Calculated properties

yttrium gallium oxide Y$_{4}$Ga$_{2}$O (No. 139), (103) surface plane | DFT-r2SCAN | surface energy per unit area 1.14 J/m²
CoAs$_{2}$O$_{6}$(0001) slab (No. 162) | r2SCAN+U+rVV10 | surface energy per unit area 1.13 J/m²
La-Ni-Ga compound La$_{3}$Ni$_{3}$Ga (No. 63), (001) surface plane, no spin | DFT-r2SCAN | surface energy per unit area 0.90 J/m²
Tl2Te3 (C2/c), (001) surface | r2SCAN+rVV10 | surface energy per unit area 0.32 J/m²
Pd-Cu-In compound Pd$_{2}$CuIn (No. 139), (101) surface plane | DFT-r2SCAN | surface energy per unit area 1.53 J/m²
Pd-Ag-Sn compound Pd$_{15}$AgSn$_{4}$ (No. 123), (113) surface plane | DFT-r2SCAN | surface energy per unit area 1.37 J/m²
Ba-Mg-Ag compound BaMg$_{9}$Ag$_{2}$ (No. 141), (411) surface plane | DFT-r2SCAN | surface energy per unit area 0.84 J/m²
NbIr3 (Pm-3m), (221) surface | DFT-r2SCAN | surface energy per unit area 3.10 J/m²
strontium neodymium chromium oxide SrNdCrO$_{4}$ (No. 107), (100) surface plane | DFT-r2SCAN | surface energy per unit area 1.36 J/m²
Fe-Co-Al compound Fe$_{4}$CoAl$_{2}$ (No. 166), (10$\bar{1}$7) surface plane | DFT-r2SCAN | surface energy per unit area 2.24 J/m²
Zn$_{2}$GeSe$_{4}$(100) slab (No. 121) | r2SCAN+rVV10 | surface energy per unit area 0.52 J/m²
epsilon-tantalum nitride(10$\bar{1}$0) slab (No. 189) | DFT-r2SCAN | surface energy per unit area 3.28 J/m²
zirconium germanide Zr$_{5}$Ge$_{3}$ (No. 193), (10$\bar{1}$2) surface plane | DFT-r2SCAN | surface energy per unit area 1.78 J/m²
MgZnSi$_{2}$P$_{4}$(110) slab (No. 82) | r2SCAN+rVV10 | surface energy per unit area 1.05 J/m²
Y-Hg compound YHg (No. 221), (211) surface plane | r2SCAN+rVV10 | surface energy per unit area 1.28 J/m²
TaFePd6 (P4/mmm), (101) surface | DFT-r2SCAN | surface energy per unit area 2.00 J/m²